{"formula": "InGaZnO₄ quenched into the amorphous state at 3 K ps⁻¹", "case": "Ga atom (bonded to 4 O; 3.60 Å from the defect) at an O vacancy holding one H (charge -1; as H on metal; the missing O was bonded to 3 In; nearest metals In at 1.9 Å, In at 1.9 Å, In at 2.0 Å, Zn at 2.9 Å and Ga at 3.5 Å)", "xc": "r2SCAN", "remark": "such values missed their lab check; a learned potential made the glass; metals trap two of the electrons, and in HSE06 such forms are almost never as stable as charge +1; includes a lasting rearrangement of the glass", "⁷¹Ga C_Q [MHz]": 15.8, "quadrupolar asymmetry": 0.59}